{"formula": "orthorhombic MgRhSi", "sg": "Pnma, #62", "case": "(101) surface", "xc": "RPBE", "DFT-RPBE adsorption energy E_ads of H [eV]": -0.40, "energy of adsorption of CO (GGA-RPBE) [eV]": -1.27, "ΔE(*H) − ΔE(*CO) (GGA-RPBE) [eV]": 0.88}
{"formula": "rhombohedral ordered Hf0.375Zr0.625N", "sg": "R-3m, #166", "case": "(01-12) surface", "xc": "RPBE", "DFT-RPBE adsorption energy E_ads of H [eV]": -0.25, "energy of adsorption of OH (GGA-RPBE) [eV]": -1.451, "ΔE(*H) − ΔE(*OH) (GGA-RPBE) [eV]": 1.20}
{"formula": "cubic AlP", "case": "(110) surface", "xc": "RPBE", "DFT-RPBE adsorption energy E_ads of H [eV]": 0.70}
{"formula": "Ba2PdGe3", "sg": "Fmmm", "case": "(111) surface", "xc": "RPBE", "DFT-RPBE adsorption energy E_ads of H [eV]": -0.07, "DFT-RPBE adsorption energy E_ads of N [eV]": 0.37, "ΔE_H* − ΔE_N* (RPBE) [eV]": -0.441}
{"formula": "tetragonal Zr3Sb", "sg": "I-4, #82", "case": "(110) surface", "xc": "RPBE", "DFT-RPBE adsorption energy E_ads of H [eV]": -0.98, "energy of adsorption of OH (GGA-RPBE) [eV]": -2.00, "ΔE(*H) − ΔE(*OH) (GGA-RPBE) [eV]": 1.02}
{"formula": "orthorhombic Mn3Fe3Cu2", "sg": "Pmmm, #47", "case": "(112) surface, slab: large", "xc": "RPBE", "DFT-RPBE adsorption energy E_ads of H [eV]": -0.69}
{"formula": "monoclinic Zr2Te", "sg": "C2/m, #12", "case": "(001) surface", "xc": "RPBE", "DFT-RPBE adsorption energy E_ads of H [eV]": -0.74, "energy of adsorption of OH (GGA-RPBE) [eV]": -1.38, "ΔE(*H) − ΔE(*OH) (GGA-RPBE) [eV]": 0.64}
{"formula": "YMgCo2Ni2", "sg": "Imm2", "case": "(011) surface", "xc": "RPBE", "DFT-RPBE adsorption energy E_ads of H [eV]": -0.71, "energy of adsorption of NH2 (GGA-RPBE) [eV]": -1.10, "ΔE(*H) − ΔE(*NH2) (GGA-RPBE) [eV]": 0.39}
{"formula": "orthorhombic Rh3Zn2Si", "sg": "Cmmm, #65", "xc": "RPBE", "DFT-RPBE adsorption energy E_ads of H [eV]": -0.28, "energy of adsorption of CO (GGA-RPBE) [eV]": -1.56, "ΔE(*H) − ΔE(*CO) (GGA-RPBE) [eV]": 1.28}
{"formula": "orthorhombic HgSnBi2", "sg": "Pmmn, #59", "case": "(001) surface", "xc": "RPBE", "remark": "relaxed again to a volume 9% larger than its try's", "DFT-RPBE adsorption energy E_ads of H [eV]": 0.34}
{"formula": "tetragonal CrPd6Te2", "sg": "I-4m2, #119", "case": "(001) surface", "xc": "RPBE", "DFT-RPBE adsorption energy E_ads of H [eV]": 0.44}
{"formula": "LaMg4Pd2", "sg": "P42/mnm", "xc": "RPBE", "DFT-RPBE adsorption energy E_ads of H [eV]": -0.56}
{"formula": "tetragonal ScNi4As2", "sg": "P42/mnm, #136", "case": "(221) surface", "xc": "RPBE", "DFT-RPBE adsorption energy E_ads of H [eV]": -0.54, "DFT-RPBE adsorption energy E_ads of N [eV]": 0.09, "ΔE_H* − ΔE_N* (RPBE) [eV]": -0.63}
{"formula": "Nb4AlC2", "sg": "Cmcm", "case": "(130) surface", "xc": "RPBE", "DFT-RPBE adsorption energy E_ads of H [eV]": -1.15}
{"formula": "tetragonal Cu2ZnSnSe4", "sg": "I-42m, #121", "case": "(001) surface", "xc": "RPBE", "remark": "relaxed again to a volume 9% larger than its try's", "DFT-RPBE adsorption energy E_ads of H [eV]": 0.94, "energy of adsorption of OH (GGA-RPBE) [eV]": 1.42, "ΔE(*H) − ΔE(*OH) (GGA-RPBE) [eV]": -0.49}
{"formula": "monoclinic Hf4ON", "sg": "P21/c, #14", "case": "(100) surface", "xc": "RPBE", "DFT-RPBE adsorption energy E_ads of H [eV]": -0.92}